DFT results

Q: What does r2SCAN give for Bi₂CrO₆ [I4̄2m, No. 121]?
A: The theoretical band gap is 2.66 eV.
Experimentally, Bi2CrO6 (phase not stated) has a band gap of 2.05 eV.

Q: What does PBE give for KLaTi₂O₆ [Pmm2, No. 25] (+2.4% uniaxial strain along [001], other dimensions held)?
A: The theoretical band gap is 2.21 eV.

Q: What does PBE+D3(BJ) give for ZrTe2 [P63/mmc] (remark: doubtful)?
A: The density of electronic states g(E) within roughly 0.2 eV on either side of the Fermi level is 0.329 states/eV per atom.

Q: What does PBE give for Cd₂SnSe₂Te [P3m1, No. 156] (at 1.5 GPa)?
A: The density of electronic states g(E) within roughly 0.2 eV on either side of the Fermi level is 0.137 states/eV per atom.

Q: What does r2SCAN give for HfTi3Si4 [Pmmm] (-2.25% uniaxial strain along [001])?
A: The atomic volume is 15.1 Å3/atom.

Task: estimate the PBE result for CaAl₂Si₂ [P3̄m1, No. 164].
Answer: density of electronic states g(E) within roughly 0.2 eV on either side of the Fermi level 0.133 states/eV per atom

Task: estimate the HSE06@PBE result for a two-dimensional structure of ordered W₀.₅Mo₀.₅Te₂.
Answer: electron affinity χ 3.20 eV

Task: estimate the r2SCAN result for TiNb4C2N3 [R-3m] (at 7.5 GPa).
Answer: density of electronic states g(E) within roughly 0.2 eV on either side of the Fermi level 0.367 states/eV per atom

Q: What does vdW-DF-cx give for Mg₂PbP₂ [P4̄m2, No. 115]?
A: The ΔE_f is -0.28 eV/atom.

Task: estimate the PET-OMat-S (machine-learned potential) result for TaWSe2S2 [P3m1] (remark: doubtful: it includes the strain energy of another functional's geometry).
Answer: ΔE_f -0.77 eV/atom

Q: What does r2SCAN give for CoTi [P3̄m1, No. 164]?
A: The density of electronic states g(E) within roughly 0.2 eV on either side of the Fermi level is 1.133 states/eV per atom, the DOS spin polarization near E_F is -46.12 % and the max. atomic spin moment m_s is 1.989 μ_B.

Task: estimate the Stillinger-Weber (force field) result for Cd₂Zn₃S₃Se₂ [R3m, No. 160] (+3% uniaxial strain along [0001]).
Answer: strain energy E_s 6.501 meV per atom and stress along the uniaxial loading direction (positive for tension) 2.961 GPa

Task: estimate the r2SCAN result for MgZn₂S₃ [Pmm2, No. 25].
Answer: ΔE_f -1.21 eV/atom

Q: What does PBE give for ordered Al₀.₂₅Ga₀.₇₅Sb [P4̄3m, No. 215] (+2.4% uniaxial strain along [111])?
A: The atomic volume is 30.6 Å3/atom.

Task: estimate the LDA (VWN) result for Al₂GaAs₃ [I4̄m2, No. 119].
Answer: theoretical E_g^dir 1.219 eV

Task: estimate the PBE result for InGaPAs [P3m1, No. 156] (-2% uniaxial strain along [0001]).
Answer: atomic volume 24.8 Å3/atom

Q: What does LDA give for Sc2InGaO6 [R3] (R3 order with 54% unlike pairs)?
A: The theoretical band gap is 3.01 eV.

Q: What does PBE give for alpha-Co?
A: The theoretical density is 9.038 g cm⁻³, the avg. NN distance r_NN is 2.475 Å, the lattice parameter along the a axis is 2.492 Å, the unit cell dimension c is 4.027 Å and the average distance from the Co site to its 12 nearest neighbors is 2.483 Å.
Measurements on it find a density of 8.9 g/cm³ (α, hexagonal) and a = 2.51, c = 4.068 Å (hcp, 298 K).

Task: estimate the r2SCAN result for Heusler Co₂MnSb [Fm3̄m, No. 225] (remark: doubtful).
Answer: density of electronic states g(E) within roughly 0.2 eV on either side of the Fermi level 0.195 states/eV per atom and DOS spin polarization near E_F 99.80 %

Task: estimate the SevenNet-0 (machine-learned potential) result for Co3NiSiSn [P3m1].
Answer: ΔE_f -0.20 eV/atom

Q: What does PBE give for CdZn₂Te₃ [C222₁, No. 20] (+2.25% biaxial strain in the (100) plane)?
A: The atomic volume is 32.2 Å3/atom.

Task: estimate the PBEsol result for a two-dimensional structure of TeI (+1.5% biaxial strain in its plane).
Answer: electron affinity χ 4.65 eV

Q: What does AM05 give for YGaGe [P6̄2m, No. 189] (remark: doubtful)?
A: The density of electronic states g(E) within roughly 0.2 eV on either side of the Fermi level is 0.347 states/eV per atom.

Q: What does PBE give for YSc3GaN5 [R3m] (remark: without LO-TO splitting)?
A: The highest Γ-point phonon frequency is 622 cm^-1.